Computed values

Sc2CoAl4Ge2 (I4/mmm)
functional: HSE06
electronic density of states near the Fermi level (within about 0.2 eV): 0.190 states/eV per atom

KLiIrCl$_6$ (P312)
functional: MVS
electronic density of states near the Fermi level (within about 0.2 eV): 0.649 states/eV per atom
spin polarization near the Fermi level: -97.74 %
largest local spin magnetic moment μ$_{spin}$: 0.561 Bohr magnetons